{"compound": "Mg2Si2As3P", "space_group": "C2", "method": "DFT-PBEsol", "remark": "doubtful", "total (electronic + ionic) dielectric constant": 12.3}
{"compound": "CsRbLi2Se2", "space_group": "P4mm", "method": "DFT-PBEsol", "total (electronic + ionic) dielectric constant": 8.9}
{"compound": "Ir2SbAsSe2", "space_group": "P21", "system": "-2.25% [001] uniaxial strain", "method": "DFT (r2SCAN)", "total (electronic + ionic) dielectric constant": 19.8}
{"compound": "NaLiSrSiO4", "space_group": "I-4", "system": "ε_biax = -3% in the (001) plane", "method": "DFT (r2SCAN)", "total (electronic + ionic) dielectric constant": 8.6}